First-principles data

Co₃Ru in P-6m2; r2SCAN; axial thermal expansivity (1/a)(da/dT) at 300 K 10.4 ×10⁻⁶ K⁻¹; thermal expansion coefficient along the b axis at 300 K 10.4 ×10⁻⁶ K⁻¹; linear thermal expansion coefficient along the c axis at 300 K 21.0 ×10⁻⁶ K⁻¹
delafossite AgAlO2 in R-3m; r2SCAN; axial thermal expansivity (1/a)(da/dT) at 300 K 8.8 ×10⁻⁶ K⁻¹; thermal expansion coefficient along the b axis at 300 K 8.8 ×10⁻⁶ K⁻¹; linear thermal expansion coefficient along the c axis at 300 K 4.0 ×10⁻⁶ K⁻¹
Sc₂AsTe in P6₃/mmc; r2SCAN; axial thermal expansivity (1/a)(da/dT) at 300 K 11.6 ×10⁻⁶ K⁻¹; thermal expansion coefficient along the b axis at 300 K 11.6 ×10⁻⁶ K⁻¹; linear thermal expansion coefficient along the c axis at 300 K 10.5 ×10⁻⁶ K⁻¹
6H-zinc sulfide; r2SCAN; axial thermal expansivity (1/a)(da/dT) at 300 K 7.2 ×10⁻⁶ K⁻¹; thermal expansion coefficient along the b axis at 300 K 7.2 ×10⁻⁶ K⁻¹; linear thermal expansion coefficient along the c axis at 300 K 7.0 ×10⁻⁶ K⁻¹ [experiment: ZnS (hexagonal, P63mc): linear thermal expansion coefficient 6.5 10⁻⁶/K (in the basal plane); ZnS (α (hexagonal), P63mc): linear thermal expansion coefficient 4.59 10⁻⁶/K (single crystal, along c)]
HfS₂ (hafnium disulfide) in R-3m; r²SCAN+rVV10; axial thermal expansivity (1/a)(da/dT) at 300 K 8.7 ×10⁻⁶ K⁻¹; thermal expansion coefficient along the b axis at 300 K 8.7 ×10⁻⁶ K⁻¹; linear thermal expansion coefficient along the c axis at 300 K 11.5 ×10⁻⁶ K⁻¹
Ca3Mo2O7 in Cc; r²SCAN+U; axial thermal expansivity (1/a)(da/dT) at 300 K 11.9 ×10⁻⁶ K⁻¹; thermal expansion coefficient along the b axis at 300 K 13.8 ×10⁻⁶ K⁻¹; linear thermal expansion coefficient along the c axis at 300 K -2.9 ×10⁻⁶ K⁻¹
ZnSb2O4 in P42/mbc; r2SCAN; axial thermal expansivity (1/a)(da/dT) at 300 K 14.2 ×10⁻⁶ K⁻¹; thermal expansion coefficient along the b axis at 300 K 14.2 ×10⁻⁶ K⁻¹; linear thermal expansion coefficient along the c axis at 300 K 1.1 ×10⁻⁶ K⁻¹
MgCuP in Pnma; r2SCAN; axial thermal expansivity (1/a)(da/dT) at 300 K 20.0 ×10⁻⁶ K⁻¹; thermal expansion coefficient along the b axis at 300 K 17.2 ×10⁻⁶ K⁻¹; linear thermal expansion coefficient along the c axis at 300 K 15.9 ×10⁻⁶ K⁻¹